DFT results

When the (100) surface of BiBO3 (P21/c, monoclinic) (12.4 Å thick) is calculated with PBEsol, the electron affinity is 2.3 eV. We ran r2SCAN+D3(BJ) on the (11-20) surface of IrBaSbO6 (P312, trigonal) (8.0 Å thick) and found that its electron affinity is 5.4 eV. When the (010) surface of Ti2Ga2O7 (P21/c, monoclinic) (4.9 Å thick) is calculated with r2SCAN+D3(BJ)-ATM, the electron affinity is 4.1 eV. We ran r2SCAN+rVV10 on an isolated sheet of W2Nb2O11 (R-3m, rhombohedral) (2L) and found that its electron affinity is 6.5 eV.